## In$_5$Al$_2$Sb$_7$ [Cm, no. 8], indium-site tin (site 1 of 5), 1 in every 15 substituted
r2SCAN+D3(BJ) results
computed widest gap in the density of states around E$_F$: 0.291 eV
computed energy of the lowest unoccupied state relative to the highest occupied state: 0.000 eV

## TiRhAs [Pnma, no. 62], titanium-site zirconium, x_Zr = 25%
rSCAN results
remark: doubtful: the average over energy may be far from the value at the Fermi level itself, and can even change the other way
electronic density of states near the Fermi level (within about 0.4 eV): 0.390 states/eV per atom